Computed values

formula  symmetry  functional  result
Br4 In2 K1 Rb1  P2/m  r2SCAN+rVV10  electron mass (along c) 0.39 m_e; electron mass (along b) 0.40 m_e; electron mass (normal to the bc plane) 0.67 m_e
Cs$_3$F$_6$Sm  No. 12  r2SCAN  formation energy -3.52 eV per atom
B$_4$FeO$_7$  No. 11  r2SCAN+U shifted to the HSE06 gap  refractive index at 589 nm (at 10° from c) 1.75; refractive index at 589 nm (nearly perpendicular to the bc plane) 1.76; refractive index at 589 nm (along b) 1.78
Zr3RhSe  Cmcm  r2SCAN  field gradient Vzz (Rh) 12.0 ×10²¹ V/m²; field gradient's asymmetry (Rh) 0.56; field gradient Vzz (Se) -1.73 ×10²¹ V/m²; field gradient's asymmetry (Se) 0.07
FeMnV$_2$  No. 225  r2SCAN  permittivity at 633 nm (ε1) 3.7; permittivity at 633 nm (ε2) 20
Fe3B7O13I  R3c  r2SCAN+U  energy above hull 0.0 meV/atom; density 4.16 g/cm³; formation energy with spin-orbit coupling -2.336 eV/atom
IrMgRuSi  No. 216  r2SCAN  elastic constant (C11) 417 GPa; elastic constant (C12) 133 GPa; elastic constant (C44) 96.7 GPa
As$_2$DyGdO$_2$Zn$_2$  No. 99  r2SCAN  nearest neighbours (Dy–O) 2.24 Å; nearest neighbours (Gd–O) 2.28 Å; nearest neighbours (Zn–As) 2.54 Å
NaPaNp2O8  C2  r2SCAN  electron density of states mass 33 m_e; effective density of conduction states at 300 K 4.7e+21 per cm³; distance to the next conduction band of its spin 0.18 eV; distance to the conduction bottom of the other spin 0.02 eV; hole mass 12 m_e; hole density of states mass 6.2 m_e
Bi$_2$Hf$_3$RhZr$_3$  No. 189  r2SCAN  bulk modulus 119 GPa
Pd(BF4)F  C2/c  r2SCAN+rVV10  elastic constant (C44) 15.6 GPa; elastic constant (C55) 24.8 GPa; elastic constant (C66) 4.1 GPa; elastic constant (C15) -0.9 GPa; elastic constant (C25) -5.2 GPa; elastic constant (C35) -29.9 GPa
Ag$_3$O$_8$P$_2$  No. 14  r2SCAN  formation energy -1.37 eV per atom